Relaxed structures from a DFT study of interstitial O near the interface of orthorhombic Hf0.5Zr0.5O2(100) on amorphous SiO2

They can include metastable forms and reference structures, such as a clean host or a free molecule. Learned potentials proposed many of the starting structures, and made any amorphous part.

A periodic cell (Hf25O175Si37Zr25, charge -1, net moment 1 μB), relaxed in r2SCAN:
262
Lattice="11.3069 0 0 0.0483 11.343 0 0 0 25.8547" pbc="T T T"
O 6.804 0.967 0.112
O 2.971 5.998 0.13
O 11.258 10.108 0.054
O 4.955 7.673 0.246
O 7.312 8.8 0.186
O 9.337 1.874 0.311
O 0.217 6.413 0.341
O 2.482 10.887 0.301
O 4.804 4.062 0.786
Zr 2.428 1.736 0.884
Zr 9.093 4.062 1.075
Hf 3.601 9.357 1.128
Hf 1.447 5 1.223
Zr 0.059 8.427 1.217
Zr 6.878 10.62 1.292
Hf 10.484 0.537 1.428
Hf 5.88 2.57 1.368
Hf 8.266 7.433 1.402
O 4.265 1.194 1.492
Zr 4.686 5.938 1.456
O 10.998 3.844 1.748
O 8.871 10.678 1.713
O 6.687 6.275 1.836
O 1.953 8.33 1.829
O 0.914 1.049 2.445
O 2.095 3.255 2.42
O 5.3 10.041 2.401
O 7.568 3.373 2.463
O 2.944 5.501 2.549
O 8.925 5.61 2.614
O 9.921 7.92 2.559
O 6.643 0.852 2.689
O 4.244 7.795 2.742
O 11.094 10.172 2.689
O 7.499 8.783 2.906
O 9.77 1.709 3.024
O 0.686 6.246 2.957
O 2.992 10.618 2.978
O 5.071 2.694 3.269
O 5.13 5.13 3.379
Zr 4.62 0.604 3.532
Zr 0.273 2.825 3.602
Zr 7.092 5.227 3.725
Zr 2.449 7.318 3.693
Zr 9.296 9.721 3.729
Hf 3.569 3.913 3.942
Hf 7.914 1.864 4.027
Hf 10.316 6.301 4.046
Hf 5.692 8.684 4.026
Hf 1.295 10.881 3.994
O 3.196 1.725 4.465
O 10.381 4.216 4.5
O 1.262 8.776 4.488
O 8.196 11.178 4.559
O 6.3 6.842 4.782
O 0.445 1.295 5.039
O 9.56 8.08 5.028
O 5.042 10.422 5.04
O 7.287 3.623 5.097
O 2.808 5.835 5.126
O 1.715 3.567 5.213
O 6.218 1.338 5.335
O 8.591 5.79 5.293
O 4.011 8.09 5.279
O 10.731 10.363 5.282
O 0.226 6.52 5.726
O 7.067 9.018 5.683
O 9.156 2.034 5.755
O 4.621 4.184 5.793
O 2.354 10.993 5.806
Zr 2.286 1.783 6.302
Zr 9.133 4.066 6.342
Zr 4.576 6.321 6.279
Zr 0.075 8.617 6.282
Zr 6.867 10.97 6.312
Hf 8.004 7.412 6.511
Hf 10.352 0.628 6.6
Hf 1.414 5.121 6.633
Hf 3.656 9.693 6.626
Hf 5.867 2.889 6.694
O 1.943 8.519 7.125
O 4.142 1.694 7.179
O 10.986 3.982 7.169
O 6.402 6.165 7.177
O 8.685 10.883 7.221
O 0.796 1.125 7.623
O 9.851 7.949 7.603
O 3.173 5.655 7.714
O 5.413 10.249 7.683
O 7.635 3.432 7.763
O 11.036 10.198 7.832
O 8.766 5.686 7.877
O 4.295 7.976 7.87
O 6.529 1.172 8.012
O 2.009 3.39 7.956
O 0.762 6.265 8.346
O 7.491 8.537 8.316
O 9.763 1.788 8.43
O 3.064 10.803 8.409
O 5.244 3.916 8.479
Zr 2.507 7.434 8.88
Zr 9.206 9.719 8.871
Zr 4.742 0.643 8.98
Zr 0.18 2.897 8.963
Zr 6.954 5.22 8.957
Hf 1.203 10.836 9.145
Hf 10.207 6.433 9.154
Hf 5.699 8.715 9.297
Hf 7.94 1.938 9.375
Hf 3.427 4.043 9.368
O 5.694 6.62 9.716
O 1.213 8.775 9.651
O 10.306 4.368 9.829
O 3.519 1.97 10.006
O 8.295 11.287 9.992
O 0.62 1.219 10.133
O 9.611 8.154 10.23
O 2.73 5.832 10.279
O 5.15 10.468 10.29
O 8.415 5.989 10.428
O 10.708 10.382 10.363
O 7.302 3.707 10.464
O 3.889 8.217 10.561
O 6.188 1.464 10.667
O 1.597 3.554 10.653
O 7.04 8.967 10.944
O 11.315 6.559 11.023
O 4.657 4.304 11.089
O 2.253 10.846 11.14
O 9.178 2.223 11.166
Zr 0.148 8.675 11.444
Zr 2.175 1.56 11.533
Zr 9.054 4.299 11.515
Zr 4.46 6.417 11.468
Hf 10.001 0.422 11.667
Zr 6.756 10.975 11.702
Hf 8.248 7.577 11.841
Hf 1.236 5.286 11.862
Hf 5.911 3.057 12.139
O 6.398 6.398 12.178
O 1.84 8.243 12.304
Hf 3.369 9.525 12.3
O 10.873 4.014 12.533
O 0.267 1.496 12.638
O 8.483 11.128 12.619
O 3.009 5.823 12.862
O 9.897 8.211 12.891
O 10.999 10.353 12.949
O 3.481 1.006 12.984
O 8.791 5.835 13.021
O 5.175 10.4 13.115
O 6.098 1.282 13.181
O 4.625 7.768 13.201
O 1.896 3.289 13.293
O 7.451 3.832 13.267
Si 0.281 2.89 13.428
O 7.301 8.325 13.54
O 4.538 3.435 13.618
Si 6.119 7.274 13.584
Si 4.798 0.515 13.805
O 0.792 5.877 13.793
Si 10.347 9.311 14.018
Si 7.815 5.184 14.165
O 2.714 9.884 14.174
Si 2.271 6.139 14.343
Si 3.159 3.524 14.409
O 6.499 6.064 14.642
O 0.309 8.744 14.833
O 11.03 2.717 14.888
O 9.216 9.638 15.133
O 2.874 4.9 15.204
O 2.537 7.461 15.212
Si 1.884 8.95 15.177
O 4.75 0.672 15.436
O 2.847 2.36 15.502
O 8.693 4.999 15.508
O 0.358 0.311 15.971
Si 11.058 1.783 16.203
Si 4.092 1.836 16.385
O 5.049 3.16 16.539
O 9.521 7.38 16.451
O 9.506 1.589 16.613
Si 9.226 8.973 16.624
Si 9.411 5.793 16.732
O 1.802 9.573 16.695
O 10.806 5.034 17.058
Si 0.563 10.513 17.14
O 0.54 2.643 17.324
O 7.487 3.097 17.332
O 7.802 9.179 17.426
O 10.465 9.706 17.397
Si 6.024 3.61 17.747
O 3.675 1.412 17.901
Si 8.689 2.189 17.868
Si 11.082 3.829 18.121
O 6.084 5.194 18.114
O 8.633 5.601 18.122
O 0.835 0.009 18.49
O 8.061 0.96 18.693
O 9.729 3.117 18.709
Si 7.094 8.947 18.896
Si 7.317 5.834 18.992
O 5.537 2.808 19.061
O 5.486 9.132 19.186
O 0.669 4.355 19.33
O 7.293 7.405 19.291
Si 4.24 1.891 19.365
O 1.26 6.95 19.642
O 7.842 9.961 19.911
Si 8.459 0.085 19.989
Si 0.33 10.983 19.964
O 0.537 9.401 20.065
O 10.088 11.318 20.084
O 4.726 0.6 20.18
Si 1.183 5.485 20.331
O 3.255 2.701 20.384
O 7.426 5.062 20.398
O 3.091 8.773 20.357
Si 1.558 8.274 20.538
Si 4.693 8.846 20.598
O 2.683 5.179 20.817
O 1.033 0.45 21.119
O 7.973 0.884 21.277
O 5.062 4.336 21.281
O 5.199 7.486 21.325
Si 3.522 3.954 21.42
O 0.24 5.551 21.648
Si 6.579 4.622 21.699
O 5.039 9.978 21.71
Si 4.69 0.213 21.759
O 1.127 7.967 22.07
O 7.244 3.273 22.258
O 3.265 0.496 22.404
Si 7.263 1.679 22.456
Si 1.679 0.666 22.573
O 5.769 1.075 22.6
O 6.526 5.806 22.805
Si 0.505 6.657 22.815
Si 5.477 7.047 22.867
O 3.191 3.767 22.993
O 1.296 2.126 23.156
O 4.109 6.683 23.62
O 10.443 6.831 23.645
O 1.226 10.877 23.632
O 6.168 8.243 23.729
O 8.156 1.437 23.782
O 1.641 6.235 23.857
Si 2.36 2.936 24.124
Si 2.868 6.955 24.661
O 3.264 1.853 24.898
O 10.165 4.603 25.045
O 2.65 8.472 25.15
Si 10.16 6.379 25.197
Si 5.89 8.673 25.248
Si 1.141 10.977 25.232
Si 7.968 1.891 25.301
O 1.713 3.644 25.475
O 5.236 10.098 25.643
O 0.585 1.11 25.748
O 7.406 3.353 25.701
O 9.752 7.916 25.834
O 8.659 5.83 25.851

A periodic cell (Hf25O175Si37Zr25, charge -2), relaxed in r2SCAN:
262
Lattice="11.3069 0 0 0.0483 11.343 0 0 0 25.8547" pbc="T T T"
O 6.73 1.078 0.178
O 2.889 5.997 0.156
O 4.946 7.635 0.208
O 9.306 1.904 0.257
O 0.35 6.778 0.301
O 7.268 8.867 0.253
O 2.424 10.923 0.337
O 4.883 4.11 0.359
Zr 2.377 1.859 0.941
Zr 9.125 4.123 0.967
Hf 1.109 4.995 0.991
Hf 3.538 9.32 1.106
Zr 11.311 8.617 1.174
Zr 4.67 5.823 1.305
Zr 6.831 10.717 1.328
Hf 10.443 0.614 1.41
Hf 5.91 2.801 1.377
Hf 8.242 7.424 1.395
O 8.802 10.74 1.724
O 4.214 1.615 1.767
O 10.941 3.686 1.828
O 6.631 6.228 1.816
O 1.871 8.329 1.815
O 0.887 1.095 2.375
O 7.694 3.333 2.403
O 2.072 3.403 2.444
O 9.936 7.922 2.546
O 5.314 10.132 2.452
O 8.916 5.617 2.588
O 11.069 10.242 2.648
O 3.204 5.591 2.661
O 4.207 7.909 2.651
O 6.453 1.063 2.775
O 5.314 4.205 2.893
O 0.706 6.089 2.921
O 7.483 8.699 2.947
O 2.961 10.472 2.894
O 9.781 1.618 3.079
Zr 4.436 0.543 3.596
Zr 0.321 2.818 3.616
Zr 7.075 5.16 3.64
Zr 2.451 7.335 3.602
Zr 9.318 9.695 3.714
Hf 7.952 1.789 4.026
Hf 10.337 6.281 4.026
Hf 5.651 8.654 3.972
Hf 1.294 10.909 3.979
Hf 3.523 4.114 4.072
O 2.579 1.172 4.206
O 10.39 4.228 4.51
O 5.868 6.611 4.457
O 1.193 8.727 4.452
O 8.119 11.044 4.499
O 4.51 2.388 4.673
O 7.284 3.571 4.992
O 0.33 1.319 5.092
O 2.747 5.85 5.137
O 9.57 8.085 5.059
O 4.996 10.439 5.085
O 1.805 3.509 5.229
O 8.492 5.819 5.23
O 3.936 8.139 5.243
O 10.714 10.375 5.255
O 6.521 1.245 5.521
O 0.174 6.5 5.746
O 6.938 8.8 5.683
O 9.168 2.033 5.768
O 4.766 4.497 5.753
O 2.2 10.843 5.912
Zr 2.284 1.671 6.2
Zr 0.112 8.64 6.243
Zr 9.09 4.046 6.29
Zr 4.586 6.442 6.297
Zr 6.883 10.835 6.356
Hf 5.702 2.831 6.484
Hf 10.368 0.644 6.606
Hf 8.146 7.421 6.586
Hf 1.385 5.119 6.659
Hf 3.635 9.67 6.657
O 6.444 6.299 7.135
O 1.94 8.43 7.132
O 4.09 1.617 7.178
O 10.957 3.963 7.156
O 8.708 10.836 7.199
O 0.835 1.146 7.622
O 7.582 3.424 7.68
O 3.156 5.671 7.714
O 9.908 7.956 7.651
O 5.405 10.216 7.721
O 8.78 5.683 7.847
O 11.061 10.212 7.828
O 4.281 7.994 7.898
O 1.998 3.411 7.962
O 6.501 1.126 8.076
O 7.528 8.6 8.336
O 9.759 1.772 8.437
O 5.205 3.914 8.39
O 0.754 6.218 8.375
O 3.069 10.761 8.448
Zr 0.189 2.9 8.941
Zr 6.919 5.186 8.861
Zr 2.495 7.417 8.893
Zr 9.245 9.742 8.891
Zr 4.739 0.63 9.001
Hf 1.21 10.845 9.146
Hf 10.207 6.426 9.173
Hf 7.907 1.942 9.321
Hf 3.425 4.051 9.331
Hf 5.713 8.712 9.309
O 5.689 6.599 9.692
O 1.206 8.773 9.658
O 10.305 4.366 9.828
O 3.519 1.977 10.007
O 8.312 11.291 10.01
O 0.619 1.224 10.131
O 2.73 5.822 10.286
O 9.612 8.162 10.25
O 5.145 10.454 10.323
O 7.287 3.708 10.411
O 8.402 5.989 10.4
O 10.724 10.39 10.372
O 3.895 8.204 10.576
O 6.186 1.459 10.691
O 1.587 3.553 10.656
O 11.317 6.564 11.029
O 7.035 8.96 10.966
O 4.665 4.296 11.069
O 9.15 2.23 11.169
O 2.258 10.852 11.151
Zr 2.172 1.572 11.524
Zr 9.04 4.292 11.482
Zr 4.472 6.401 11.457
Zr 0.153 8.684 11.451
Hf 9.982 0.438 11.655
Zr 6.759 10.977 11.715
Hf 8.255 7.567 11.832
Hf 1.236 5.28 11.854
Hf 5.911 3.053 12.119
O 6.406 6.392 12.172
O 1.843 8.255 12.318
Hf 3.382 9.524 12.286
O 10.859 4.021 12.531
O 0.256 1.502 12.634
O 8.483 11.135 12.637
O 3.006 5.826 12.854
O 9.899 8.208 12.899
O 10.989 10.362 12.948
O 3.481 1.028 12.989
O 8.796 5.828 13.007
O 5.172 10.407 13.128
O 6.098 1.29 13.196
O 4.632 7.757 13.205
O 1.888 3.299 13.29
O 7.451 3.829 13.252
Si 0.272 2.898 13.418
O 7.311 8.312 13.546
O 4.54 3.45 13.609
Si 6.126 7.265 13.579
Si 4.793 0.526 13.807
O 0.79 5.882 13.79
Si 10.342 9.319 14.014
Si 7.823 5.176 14.147
O 2.724 9.894 14.173
Si 2.269 6.151 14.33
Si 3.16 3.541 14.393
O 6.508 6.052 14.637
O 0.306 8.765 14.84
O 11.039 2.723 14.887
O 9.212 9.639 15.136
O 2.879 4.914 15.196
O 2.531 7.469 15.207
Si 1.887 8.962 15.167
O 4.747 0.686 15.442
O 2.852 2.385 15.499
O 8.705 4.994 15.495
O 0.364 0.311 15.97
Si 11.073 1.787 16.197
Si 4.094 1.858 16.379
O 9.522 7.374 16.454
O 9.522 1.59 16.616
O 5.062 3.172 16.552
Si 9.226 8.967 16.621
Si 9.417 5.785 16.723
O 1.806 9.577 16.695
O 10.816 5.032 17.058
Si 0.561 10.51 17.136
O 0.556 2.644 17.321
O 7.509 3.096 17.335
O 7.801 9.172 17.428
O 10.464 9.699 17.397
Si 6.045 3.599 17.761
O 3.663 1.436 17.892
Si 8.711 2.189 17.871
Si 11.101 3.829 18.121
O 8.643 5.586 18.115
O 6.101 5.176 18.161
O 0.817 0.008 18.491
O 8.084 0.961 18.699
O 9.751 3.115 18.715
Si 7.089 8.932 18.894
Si 7.349 5.826 19.013
O 5.575 2.762 19.061
O 5.475 9.07 19.184
O 0.693 4.35 19.329
O 7.331 7.399 19.297
Si 4.258 1.871 19.354
O 1.297 6.925 19.689
O 7.8 9.971 19.91
Si 8.454 0.075 19.995
Si 0.332 10.975 19.97
O 4.713 0.542 20.126
O 0.59 9.402 20.078
O 10.077 11.25 20.094
O 3.313 2.683 20.407
O 7.487 5.082 20.432
Si 1.186 5.456 20.371
O 3.107 8.738 20.434
Si 1.567 8.252 20.589
Si 4.716 8.806 20.622
O 2.659 5.122 20.909
O 0.999 0.493 21.111
O 5.1 4.388 21.214
O 7.984 0.887 21.282
Si 3.587 3.933 21.446
O 5.232 7.461 21.359
Si 4.691 0.18 21.712
Si 6.601 4.641 21.712
O 0.202 5.531 21.655
O 5.102 9.96 21.695
O 1.068 7.95 22.1
O 3.257 0.413 22.346
O 7.243 3.273 22.257
Si 7.237 1.679 22.443
O 5.732 1.1 22.533
Si 1.691 0.685 22.551
O 6.531 5.796 22.844
Si 0.47 6.62 22.843
Si 5.483 7.041 22.917
O 3.388 3.699 23.035
O 1.41 2.174 23.115
O 4.1 6.67 23.637
O 1.209 10.944 23.633
O 10.412 6.759 23.678
O 8.069 1.399 23.796
O 1.645 6.201 23.841
O 6.167 8.254 23.76
Si 2.511 2.871 24.137
Si 2.844 6.947 24.677
O 3.297 1.729 24.936
O 2.658 8.48 25.127
Si 1.122 11.107 25.233
Si 7.913 1.922 25.299
Si 10.204 6.436 25.28
Si 5.874 8.693 25.282
O 1.87 3.596 25.484
O 10.7 4.793 25.527
O 7.43 3.426 25.631
O 0.571 1.237 25.724
O 5.197 10.114 25.676
O 8.657 5.902 25.819
O 9.699 7.994 25.842
O 11.172 10.266 25.839

A periodic cell (Hf25O175Si37Zr25), relaxed in r2SCAN:
262
Lattice="11.3069 0 0 0.0483 11.343 0 0 0 25.8547" pbc="T T T"
O 2.897 5.903 0.096
O 4.929 7.579 0.113
O 6.705 1.079 0.191
O 9.31 1.851 0.258
O 0.35 6.764 0.299
O 7.271 8.829 0.26
O 4.95 4.16 0.368
Hf 3.379 9.16 0.609
Zr 9.13 4.116 0.939
Hf 1.12 4.943 0.934
Zr 2.487 1.739 1.042
Zr 11.253 8.629 1.134
Zr 4.667 5.847 1.283
Zr 6.815 10.691 1.288
Hf 10.467 0.623 1.448
Hf 5.959 2.839 1.372
Hf 8.252 7.389 1.396
O 10.929 3.691 1.832
O 6.611 6.225 1.838
O 1.84 8.402 1.755
O 8.77 10.764 1.766
O 2.866 10.932 1.8
O 4.315 1.737 1.912
O 7.722 3.405 2.436
O 0.903 1.13 2.541
O 2.057 3.412 2.455
O 9.927 7.958 2.536
O 3.203 5.643 2.634
O 8.919 5.651 2.583
O 4.176 8.044 2.579
O 5.447 10.271 2.602
O 11.024 10.255 2.669
O 6.582 1.158 2.754
O 0.712 6.132 2.943
O 5.303 4.123 2.998
O 7.492 8.661 2.965
O 9.793 1.657 3.118
O 3.052 10.918 3.251
Zr 0.279 2.913 3.63
Zr 2.459 7.408 3.553
Zr 4.818 0.683 3.741
Zr 7.075 5.186 3.659
Zr 9.224 9.723 3.712
Hf 8.011 1.892 4.044
Hf 3.439 4.143 4.021
Hf 10.331 6.34 4.004
Hf 5.617 8.678 3.955
Hf 1.129 10.956 4.056
O 3.554 2.078 4.536
O 10.317 4.277 4.521
O 5.816 6.597 4.455
O 1.234 8.837 4.463
O 8.092 11.154 4.543
O 9.582 8.138 5.047
O 0.476 1.357 5.085
O 7.302 3.62 5.073
O 2.764 5.886 5.104
O 5.047 10.428 5.117
O 1.689 3.613 5.238
O 8.476 5.887 5.226
O 3.939 8.161 5.234
O 6.197 1.357 5.347
O 10.709 10.439 5.28
O 4.698 4.324 5.726
O 0.179 6.559 5.734
O 6.973 8.877 5.674
O 2.43 11.123 5.732
O 9.168 2.068 5.803
Zr 2.327 1.857 6.306
Zr 9.117 4.147 6.318
Zr 4.58 6.418 6.268
Zr 0.085 8.661 6.269
Zr 6.869 10.929 6.328
Hf 8.126 7.478 6.589
Hf 3.653 9.744 6.631
Hf 10.37 0.692 6.658
Hf 5.86 2.953 6.687
Hf 1.381 5.189 6.659
O 6.436 6.28 7.108
O 1.934 8.589 7.12
O 4.153 1.783 7.214
O 10.965 4.021 7.177
O 8.694 10.879 7.196
O 0.839 1.178 7.632
O 9.899 8.001 7.643
O 7.63 3.487 7.738
O 3.159 5.71 7.695
O 5.419 10.282 7.705
O 11.049 10.259 7.836
O 2.011 3.441 7.95
O 8.788 5.742 7.852
O 4.289 8.037 7.858
O 6.543 1.209 7.996
O 7.519 8.609 8.335
O 5.243 4 8.438
O 0.763 6.307 8.354
O 3.071 10.864 8.389
O 9.776 1.798 8.451
Zr 6.949 5.277 8.927
Zr 2.519 7.477 8.887
Zr 9.229 9.777 8.905
Zr 4.763 0.687 8.994
Zr 0.196 2.936 8.972
Hf 10.222 6.468 9.19
Hf 1.222 10.874 9.158
Hf 5.705 8.756 9.308
Hf 7.94 1.977 9.373
Hf 3.429 4.089 9.37
O 1.213 8.809 9.649
O 5.692 6.658 9.69
O 10.31 4.402 9.833
O 3.538 2.015 10.018
O 8.296 11.322 9.994
O 0.639 1.26 10.13
O 9.616 8.197 10.244
O 2.731 5.872 10.272
O 5.149 10.508 10.297
O 7.301 3.75 10.424
O 8.414 6.026 10.413
O 10.721 10.426 10.377
O 1.606 3.592 10.649
O 3.897 8.254 10.554
O 6.196 1.497 10.656
O 11.32 6.59 11.031
O 7.034 8.996 10.952
O 4.664 4.345 11.072
O 2.251 10.87 11.138
O 9.164 2.251 11.169
Zr 2.182 1.588 11.541
Zr 9.044 4.325 11.511
Zr 4.455 6.454 11.47
Zr 0.156 8.713 11.458
Hf 9.995 0.452 11.685
Zr 6.75 11 11.716
Hf 8.248 7.603 11.849
Hf 1.234 5.31 11.877
Hf 5.898 3.079 12.129
O 6.393 6.428 12.166
O 1.852 8.264 12.298
Hf 3.366 9.561 12.328
O 10.87 4.032 12.534
O 0.27 1.514 12.621
O 8.475 11.154 12.627
O 3.014 5.838 12.862
O 9.907 8.219 12.889
O 3.469 0.983 12.99
O 8.781 5.849 13.015
O 10.986 10.368 12.962
O 5.189 10.408 13.127
O 6.078 1.301 13.172
O 7.441 3.848 13.233
O 4.623 7.789 13.203
O 1.891 3.294 13.303
Si 0.272 2.901 13.43
O 7.303 8.339 13.542
O 4.524 3.436 13.599
Si 6.118 7.29 13.584
Si 4.795 0.519 13.82
O 0.803 5.884 13.804
Si 10.349 9.31 14.03
Si 7.807 5.184 14.157
O 2.713 9.89 14.197
Si 3.16 3.522 14.418
Si 2.284 6.144 14.353
O 6.497 6.072 14.631
O 0.317 8.738 14.827
O 11.004 2.677 14.874
O 9.207 9.604 15.137
O 2.89 4.902 15.207
O 2.551 7.465 15.219
Si 1.886 8.948 15.199
O 4.737 0.654 15.448
O 2.859 2.359 15.508
O 8.683 4.939 15.486
O 0.327 0.25 15.95
Si 11.058 1.736 16.188
Si 4.077 1.807 16.415
O 9.515 7.312 16.41
O 9.517 1.552 16.63
O 5.074 3.091 16.596
Si 9.204 8.899 16.612
Si 9.417 5.727 16.709
O 1.78 9.553 16.721
O 10.819 4.978 17.024
Si 0.508 10.465 17.139
O 0.577 2.597 17.28
O 7.514 2.998 17.428
O 7.776 9.08 17.404
O 10.436 9.621 17.403
Si 6.042 3.485 17.83
O 3.616 1.384 17.919
Si 8.754 2.123 17.929
Si 11.14 3.785 18.092
O 8.64 5.522 18.092
O 6.088 5.067 18.197
O 0.751 11.328 18.483
O 9.81 3.072 18.728
O 8.195 0.872 18.767
Si 7.113 8.844 18.893
Si 7.352 5.733 19.005
O 5.554 2.626 19.113
O 5.517 9.054 19.216
O 0.78 4.329 19.255
O 7.307 7.303 19.286
Si 4.193 1.795 19.404
O 1.333 6.908 19.686
O 7.908 9.831 19.891
Si 0.345 10.982 20.006
Si 8.534 11.303 20.062
O 4.527 0.447 20.204
O 0.695 9.433 20.189
Si 1.196 5.424 20.337
O 10.102 11.193 20.307
O 7.527 4.962 20.408
O 3.298 2.661 20.458
O 3.166 8.661 20.462
Si 1.623 8.21 20.621
Si 4.766 8.756 20.646
O 1.083 0.639 20.99
O 2.619 5.079 21.005
O 5.097 4.39 21.208
O 7.835 0.695 21.318
O 5.303 7.397 21.346
Si 3.598 3.906 21.49
O 0.123 5.493 21.557
Si 6.625 4.543 21.678
Si 4.578 0.085 21.791
O 5.109 9.896 21.754
O 1.141 7.834 22.128
O 7.198 3.147 22.222
O 3.142 0.202 22.493
Si 1.605 0.694 22.506
Si 7.14 1.561 22.452
O 5.61 1.049 22.586
O 6.631 5.7 22.815
Si 0.466 6.5 22.787
Si 5.556 6.915 22.873
O 3.488 3.617 23.092
O 1.485 2.152 23.191
O 0.74 11.073 23.452
O 4.174 6.441 23.557
O 1.63 5.913 23.744
O 10.443 6.712 23.666
O 6.21 8.136 23.741
O 8.011 1.32 23.801
Si 2.598 2.815 24.204
Si 2.86 6.664 24.5
O 2.625 8.211 24.842
O 3.398 1.716 25.074
Si 0.91 11.087 25.055
Si 5.922 8.623 25.236
Si 7.913 1.876 25.288
Si 10.219 6.408 25.258
O 1.895 3.528 25.527
O 10.709 4.762 25.511
O 2.348 10.584 25.495
O 7.47 3.397 25.626
O 5.208 10.035 25.631
O 8.664 5.879 25.811
O 9.688 7.963 25.815
O 11.005 10.306 25.835
O 0.643 1.16 25.851
